Calculated properties

r²SCAN predicts that substitutional Sb on Si sites at the CoSi(001)/TiN(111) interface (B20 CoSi, Ti-terminated TiN) (energetically preferred site, 1.15 nm² of interface per solute atom, 6:15 surface cells matched at 0°, mismatch strain of 1.5% and -2.4% taken up by TiN) (remark: an idealized interface, with no sites tried inside the TiN; the host has moments that may be an artifact; the interface was relaxed in a higher electronic state) has a d_min(Sb-Co) at the Sb solute of 2.40 Å, a d_min(Sb-Ti) at the Sb solute of 2.79 Å, a d_min(Sb-Si) at the Sb solute of 2.82 Å, a Bader charge of solute Sb of -0.09 e and a Voronoi volume of the Sb solute of 13.8 Å^3.